r²SCAN+rVV10 and r²SCAN gives ZnAl2Te4 (P-42m) a centre wavenumber of the strongest Raman band of 119 cm-1, a percentage of the total Raman spectral area in the strongest line of 60, a scattering efficiency of the strongest Raman-active phonon of 4400 ×10⁻⁹ per cm per sr, a Raman scattering efficiency integrated over the whole spectrum of 7300 ×10⁻⁹ per cm per sr and a ⟨ε∞⟩ of 7.42.
r2SCAN meta-GGA predicts that ordered Cd0.2Zn0.8O (I-4m2, No. 119) has a centre wavenumber of the strongest Raman band of 538 cm-1, a percentage of the total Raman spectral area in the strongest line of 85, a scattering efficiency of the strongest Raman-active phonon of 4100 ×10⁻⁹ per cm per sr, a Raman scattering efficiency integrated over the whole spectrum of 4800 ×10⁻⁹ per cm per sr and a ⟨ε∞⟩ of 5.18.
r2SCAN meta-GGA gives NaMg4V3O12 (I-42d, No. 122) a centre wavenumber of the strongest Raman band of 890 cm-1, a percentage of the total Raman spectral area in the strongest line of 29, a scattering efficiency of the strongest Raman-active phonon of 170 ×10⁻⁹ per cm per sr, a Raman scattering efficiency integrated over the whole spectrum of 610 ×10⁻⁹ per cm per sr and a ⟨ε∞⟩ of 3.46.
r2SCAN meta-GGA gives SrBi2O4 (I41) a centre wavenumber of the strongest Raman band of 503 cm-1, a percentage of the total Raman spectral area in the strongest line of 28, a scattering efficiency of the strongest Raman-active phonon of 690 ×10⁻⁹ per cm per sr, a Raman scattering efficiency integrated over the whole spectrum of 2500 ×10⁻⁹ per cm per sr and a ⟨ε∞⟩ of 4.56.